KLiZnO2 (potassium lithium zinc oxide) (C2/m, No. 12) by r2SCAN meta-GGA => bulk modulus 68 GPa
Ga4SnO7 (gallium tin oxide) (Pmn21, No. 31) by r2SCAN shifted to the HSE06 gap => refractive index at 589 nm (along a) 1.92, refractive index at 589 nm (along b) 1.90, refractive index at 589 nm (along c) 1.87
intermetallic Sc2Ni2In (P4/mbm, No. 127) by r2SCAN meta-GGA => interband ε2 (0.5 eV) 94, interband ε2 (0.75 eV) 55, interband ε2 (1 eV) 43, interband ε2 (1.25 eV) 30, interband ε2 (1.5 eV) 20, interband ε2 (2 eV) 18
lead metasilicate (PbSiO3) (P2/c, No. 13) by r2SCAN meta-GGA => electron density of states mass 1.7 m_e, effective density of conduction states at 300 K 5.8e+19 per cm³, distance to the next conduction band 0.00 eV, hole mass 2.8 m_e, hole density of states mass 4.6 m_e, effective density of valence states at 300 K 2.5e+20 per cm³
K3TbBi2Te6 (potassium terbium bismuth telluride) (C2/m, No. 12) by r2SCAN+rVV10 shifted to the HSE06 gap => refractive index at 589 nm (perpendicular to the ab plane) 3.17, refractive index at 589 nm (along a) 3.99, refractive index at 589 nm (along b) 3.99
HfTi2Si (Cmcm) by r2SCAN meta-GGA => states at the Fermi level 0.85 per eV per atom
CdSeCl (P2/m, No. 10) by r2SCAN+rVV10 => field gradient Vzz (Cd) 10.9 ×10²¹ V/m², field gradient's asymmetry (Cd) 0.10, field gradient Vzz (Se) 48.4 ×10²¹ V/m², field gradient's asymmetry (Se) 0.19, field gradient Vzz (Cl) -9.27 ×10²¹ V/m², field gradient's asymmetry (Cl) 0.19
intermetallic Nb2RhPd6 (C2/m, No. 12) by r2SCAN meta-GGA => colour CIELAB (L*) 82, colour CIELAB (a*) 0.00, colour CIELAB (b*) -1, colour CIELAB (C*) 1
intermetallic Sc3Zn3Ga2 (Cmcm, No. 63) by r2SCAN meta-GGA => mean Bader charge (Sc) 1.51 e, mean Bader charge (Zn) -0.84 e, mean Bader charge (Ga) -1.00 e
intermetallic Mg7Ga3 (C2/m, No. 12) by r2SCAN meta-GGA => permittivity at 633 nm (ε1) -27, permittivity at 633 nm (ε2) 29
intermetallic Sc3Pd2Au3 (P-62m, No. 189) by r2SCAN meta-GGA => interband ε2 (0.5 eV) 84, interband ε2 (0.75 eV) 43, interband ε2 (1 eV) 33, interband ε2 (1.25 eV) 29, interband ε2 (1.5 eV) 21, interband ε2 (2 eV) 14
CaCu6Sb2 (calcium copper antimonide) (P4/mmm, No. 123) by r2SCAN meta-GGA => resistivity times mean free path along worst axis 16.4 ×10⁻¹⁶ Ω m²
(NO2)IrF6 (Cmmm, No. 65) by r2SCAN+rVV10 shifted to the HSE06 gap => calculated onset above band gap 0.01 eV, onset of direct absorption at 10 per μm 3.24 eV, direct absorption at 589 nm 1.6 per μm, efficiency of an ideal solar cell 0.5 μm thick by direct absorption 6.1 %
Mn4GeSe8 (R-3m) by r2SCAN meta-GGA => net magnetic moment 1.08 μB per atom
YRhGe2 (yttrium rhodium germanide) (Immm, No. 71) by r2SCAN meta-GGA => permittivity at 633 nm (ε1) 5.2, permittivity at 633 nm (ε2) 16
AgBiSn2S4 (silver bismuth tin sulfide) (P2/m, No. 10) by r2SCAN meta-GGA (remark: metallic, and in good metals electrons carry most of the heat) => bulk over shear modulus 2.54, longitudinal sound speed 4.00 km/s, transverse sound speed 2.03 km/s, mean sound speed 2.28 km/s, Debye temperature 237 K, minimum lattice thermal conductivity 0.55 W/(m K)
Ca3ScSe4 (Cmmm) by r2SCAN meta-GGA => field gradient Vzz (Sc) -0.35 ×10²¹ V/m², field gradient's asymmetry (Sc) 0.75, quadrupole coupling size (Sc) 1.84 MHz, highest NQR line (Sc) 0.370 MHz
BaLa2CuS4 (barium lanthanum copper sulfide) (Cmcm, No. 63) by r2SCAN+rVV10 => resistivity times mean free path along worst axis 130 ×10⁻¹⁶ Ω m²
intermetallic MgHf2Zr2 (C2/c, No. 15) by r2SCAN meta-GGA => permittivity at 633 nm (ε1) 0.49, permittivity at 633 nm (ε2) 24
Zr3AuAl3Si2 (zirconium gold aluminum silicide) (P-62m, No. 189) by r2SCAN meta-GGA => nearest neighbours (Al–Si) 2.58 Å, nearest neighbours (Au–Al) 2.62 Å, nearest neighbours (Zr–Au) 2.78 Å
Y2GaSn2 (C2/m) by r2SCAN meta-GGA => states at Fermi level with spin-orbit coupling 0.31 per eV per atom
CeSb (P4/mmm) by r2SCAN+rVV10 => mean Bader charge (Ce) 1.29 e, mean Bader charge (Sb) -1.29 e
NaTl4In3Br8 (sodium thallium indium bromide) (R-3m, No. 166) by r2SCAN+rVV10 => formation energy -0.92 eV per atom
Gd2AsIBr (P3m1, No. 156) by r2SCAN+rVV10 => nearest neighbours (Gd–As) 2.86 Å, nearest neighbours (Gd–Br) 2.97 Å, nearest neighbours (Gd–I) 3.14 Å